Ba₃Sb₂O₈ in R3̄m was studied in r2SCAN meta-GGA, where its D_calc equals 5.70 g cm⁻³, its formation energy ΔE_cp relative to the most competing phases equals 60 meV atom⁻¹ and its cohesive energy (E_coh) equals 4.94 eV per atom.
Within DFT (PBEsol), the (111) surface of La2Ir2O7 in Fd-3m is found to have a γ_surf of 1.13 J m⁻².
Within r²SCAN+rVV10, Mg₂AuInTe₄ in I4̄2m is found to have an average volume per atom of 33.1 Å3/atom.
Within r²SCAN+rVV10, KCOF3 in P21/c is found to have a net spin moment of 0.00 Bohr magnetons per atom.
Within HSE06 with spin-orbit coupling where it matters, at 300 K, Ba₂MgUO₆ in Fm3̄m is found to have an n-type DOS effective mass m_d* at the HSE06 level of 49.11 m₀.
The (001) surface of HfNb2C2 in Immm was studied in r2SCAN meta-GGA, where its WF equals 2.77 eV.
Within r2SCAN meta-GGA, the InGaTe (101) surface in P2₁/m is found to have a γ_surf of 0.30 J m⁻².
Within r2SCAN meta-GGA, SrAgGe₂ in Pnma is found to have a heat of formation of -0.43 eV per atom.